{"compound": "orthorhombic Ba₄SbS₂", "space_group": "Cmcm", "method": "r²SCAN+rVV10", "orbital-resolved DOS at EF for Ba 5d (eV⁻¹ per Ba atom)": 0.12, "orbital-resolved DOS at EF for Sb 5s (eV⁻¹ per Sb atom)": 0.003, "orbital-resolved DOS at EF for Sb 5p (eV⁻¹ per Sb atom)": 0.025, "orbital-resolved DOS at EF for S 3p (eV⁻¹ per S atom)": 0.011}